formula, symmetry, system, functional, remark, result
rhombohedral La-Ag-Zn compound LaAgZn2, R3m, -, DFT-r2SCAN, doubtful: two programs disagree under PBEsol, lattice constant c 15.40 Å
tetragonal La2NiP2 (lanthanum nickel phosphide), I4/mmm, "(100) biaxial strain, ε = +3%", DFT-r2SCAN, -, lattice constant c 14.37 Å; density 5.097 g/cm³; mean distance to the nearest neighbour 2.468 Å; shortest distance from La to its first shell of neighbours 2.933 Å; longest distance from La to its first shell of neighbours 3.007 Å; strain normal to the (100) plane -1.582 %
HfMo2O8, P-3m1, -, HSE06+D3, doubtful: two programs disagree under rVV10, lattice constant c 6.110 Å
rhombohedral CNH6F, R3m, -, r2SCAN+D3(BJ), doubtful, lattice constant c 13.03 Å